Computed values

At the HSE06-D3(BJ)//r2SCAN+rVV10 level, the reaction SiCl2(g) + Cl* → SiCl3* (insertion in a surface bond) at a surface Si atom on Cl-passivated Si(110) (A = 1.25 nm² per surface cell) (remark: not checked against measurements; includes the strain of a crowded layer) shows an Ea from the adsorbed state of 1.25 eV, a TS energy vs. separated reactants of 0.81 eV, a reverse activation energy of 1.74 eV and an overall energy barrier (largest rise from any state to a later one) of 1.25 eV.
According to HSE06-D3(BJ)//r2SCAN+rVV10 with a ωB97M-V cluster correction, the etch step (*O)3SiF + HF(g) → (*O)2SiF2 + *OH (HF breaking the Si-O back bond) on α-cristobalite SiO2(101) with a surface F concentration of 4.9 × 10¹⁴ atoms/cm² (simulation cell of 1.63 nm²) (remark: r2SCAN+rVV10 missed its lab check on barriers) has an Ea (from the adsorbed state) of 1.24 eV, an ETS (relative to separated reactants) of 1.06 eV, a reverse activation energy of 0.91 eV and an overall energy barrier (largest rise from any state to a later one) of 1.24 eV.